crystal	space group	case	theory	remark	bulk modulus B_0 [GPa]
ordered In₀.₅Sc₀.₅N	P3m1, trigonal	-	PET-MAD-S 1.6 (machine-learned potential)	-	132
ordered AlP₀.₇₅As₀.₂₅	Pmm2, orthorhombic	-	LDA	-	86
V2WTa	Fm-3m	-	GGA-PBEsol	-	232
cubic perovskite SnMgO₃	-	-	GGA-PBEsol	-	143
SnK₂F₆	P3̄m1, trigonal	-	GGA-PBE	-	24
Mo₂W₅	Fmmm, orthorhombic	-	EAM (force field)	-	298
TaMoRe2	P2/m	-	PET-MAD-S 1.6 (machine-learned potential)	-	207
B₂NP	P3m1, trigonal	-	GGA-PBE	-	214
GaScYN₃	P3m1, trigonal	-	GGA-PBEsol	-	195
PbMgO₂	P4mm, tetragonal	-	SevenNet-0+D3(BJ) (machine-learned potential)	-	34
NiRuGe₂	Pmc2₁, orthorhombic	-	PET-OMat-S (machine-learned potential)	-	158
In₃Sc₂YN₆	Cm, monoclinic	-	PET-OMat-S (machine-learned potential)	-	164
Al3P2As	P3m1	-	GGA-PBEsol	-	82
CuLiIBr	R3m, rhombohedral	-	PET-MAD-S 1.6 (machine-learned potential)	-	29
ordered Mg₀.₇₅Zn₀.₂₅O	Cmmm, orthorhombic	-	LDA	-	172
ordered MgTi₀.₅Hf₀.₅O₃	R3, rhombohedral	-	MACE-MPA-0 (machine-learned potential)	-	150
ordered Zr₀.₅Hf₀.₅H₂	C2/m, monoclinic	-	MACE-MPA-0 (machine-learned potential)	doubtful: it relaxed to a cell whose proportions differ from the given one's by over 8%	167
SnSi₅	P3m1, trigonal	-	GGA-PBE	-	74
CdPdP₄	Pc, monoclinic	-	PET-MAD-S 1.6 (machine-learned potential)	-	76
ZnHgCdTe₃	P3m1, trigonal	-	GGA-PBE	-	36
CaHfO2S	P4/mmm	at 3 GPa	SevenNet-l3i5 (machine-learned potential)	-	125
TaScLiS₄	P2/m, monoclinic	-	SevenNet-l3i5 (machine-learned potential)	-	43
Al₂ScGa₃N₆	P31m, trigonal	-	PET-OMat-S (machine-learned potential)	-	169
ordered Nb₀.₅Ta₀.₅	Cmmm, orthorhombic	at the lattice parameters of NbW	GGA-PBE	-	237